Computed values

HSE06 gives a Ca–Mg defect pair (Ca_Al–Mg_Al) in wurtzite aluminum nitride (space group P6_3mc, No. 186) (charge -1, spin 1/2, about Cs symmetry, nucleus: Ca with 5 N at 2.18 to 2.89 Å, part of the defect, 2.19 Å from the atom with the most spin) (remark: the isotropic part lacks core polarization) an isotropic ⁴³Ca hyperfine coupling a of -20.9 MHz and an axial ⁴³Ca hyperfine coupling b (A∥ = a + 2b) of -8.44 MHz.
DD-PBE0 on HSE06 geometries gives a Ca–vacancy defect pair (Ca_Al–V_O) in sapphire (aluminium oxide) (charge +2, spin 1/2, about C1 symmetry, nucleus: Ca with 8 O at 2.10 to 2.79 Å, part of the defect, 2.78 Å from the atom with the most spin) (remark: the isotropic part lacks core polarization) an isotropic ⁴³Ca hyperfine coupling a of 2.30 MHz and an axial ⁴³Ca hyperfine coupling b (A∥ = a + 2b) of -0.26 MHz.